Simulation summary

the second transition state in the aqueous cleavage of the Si-N bond of Si(NH2)2F-NHSiH3 (a cluster model of silicon nitride) by water, 3 further explicit waters, in pure water, associative path; at this point: 3 H transfers by ωB97M-V/SMD//B3LYP-D4 -> Wiberg bond index of the Si–N bond to the leaving group 0.74, IAO charge on the central Si atom 1.79 e, IAO charge on the leaving N -1.18 e